First-principles data

Task: estimate the r2SCAN+rVV10 result for S at the coincidence interface of Ir(111) with two sheets of graphene (one solute atom per 0.83 nm², matched at 13:16 surface cells, rotated by 13.9°, graphene strained by -0.5% and -0.5%) (remark: the same calculation in r2SCAN missed its lab check; an idealized interface, with no sites tried inside the graphene).
Answer: segregation-induced change in the ideal work of separation per solute atom left on the graphene side (Rice-Wang, negative = embrittling) 3.65 eV and change in the work of separation per area (solute on the graphene fracture surface) 0.71 J/m²